1. 2H-MoS2 (P63/mmc) with Cl on 1.56% of the S sites (5.8×10²⁰ cm⁻³), bulk layered crystal, periodic array of neutral dopants, at the undoped r2SCAN+rVV10 lattice, site symmetry m, no spin-orbit coupling: LAK on r²SCAN+rVV10 geometries (remark: not checked against measurements; another form is close in energy, and other methods may prefer it) conduction valley energy at K relative to the CB edge, undoped host 0.038 eV, change in the K-point conduction valley energy measured from the band edge due to doping 0.025 eV